Computed values

Formula & Space group & System & Theory & Remark & Relaxation volume (charge -1, Fermi level at the valence band top) [Å³] & Relaxation volume (charge -1, Fermi level at the conduction band bottom) [Å³] \\
\hline
HZO & No. 7 & Al_Zr–Ta_Hf center, atomically ordered alloy, global-minimum geometry for each charge state q & DD-r2SCAN & not checked against measurements & -5.0 & -7.2 \\